DFT results

r2SCAN gives CaSnBi2O8 (No. 44) (remark: doubtful) a calculated bandgap energy of 0.00 eV. LDA gives LiTiZr2O6 (No. 87) (at the lattice parameters of LiTiPb2O6) a calculated bandgap energy of 0.00 eV.